Simulation summary

compound & symmetry & functional & result \\
\hline
Ca$_{3}$MgNb$_{2}$O$_{9}$ & No. 14 & r2SCAN & energy above hull 0.0 meV/atom; cohesive energy 6.31 eV/atom; density 4.40 g/cm³ \\
AgBi$_{5}$Te$_{8}$ & No. 216 & r2SCAN+rVV10 & electron density of states mass 0.82 m_e; effective density of conduction states at 300 K 1.9e+19 per cm³; distance to the next conduction band 0.32 eV; hole mass 1.2 m_e; hole density of states mass 6.1 m_e; effective density of valence states at 300 K 3.8e+20 per cm³ \\
delafossite CuCoO$_{2}$ & - & r2SCAN+U & mean Bader charge (Cu) 0.61 e; mean Bader charge (Co) 1.50 e; mean Bader charge (O) -1.05 e \\
BaMg$_{4}$GeSi$_{2}$ & No. 123 & r2SCAN & calculated band gap 0.00 eV \\
CdBeS2 & Pmc21 & r2SCAN & bulk over shear modulus 2.33; longitudinal sound speed 5.42 km/s; transverse sound speed 2.83 km/s; mean sound speed 3.17 km/s; Debye temperature 352 K; minimum lattice thermal conductivity 0.86 W/(m K) \\
C$_{15}$H$_{13}$NO$_{7}$S & No. 2 & HSE06 & calculated band gap 3.10 eV \\
YMo$_{6}$Te$_{8}$ & No. 148 & r2SCAN+rVV10 & reflectance (450 nm) 45 %; reflectance (550 nm) 45 %; reflectance (633 nm) 43 %; reflectance (650 nm) 43 % \\
LiCo(SO4)F & P-1 & r2SCAN+U shifted to the HSE06 gap & refractive index at 589 nm (at 16° from c) 1.62; refractive index at 589 nm (at 38° from a) 1.63; refractive index at 589 nm (at 33° from b) 1.63 \\